Calculated properties

r2SCAN meta-GGA run on lanthanum copper phosphide (La2Cu6P5) [I4/mmm, #139] finished: formation energy per atom = -0.67 eV per atom